a-SiO2 with an OH site density of 4.1 sites/nm², tetrakis(dimethylamido)hafnium adsorbed on a full inhibitor layer of pivalic acid (bound by tBuCOOH + OH* → C5H9O2* + H2O; 2.8 per nm²), less one molecule per cell,, 1.45 nm² periodic slab model; ωB97M-V//r2SCAN+rVV10 (remark: not checked against measurements; one patch of a glass that a learned potential made; the slab has a lower form); non-dissociative adsorption energy (negative if bound): -1.08 eV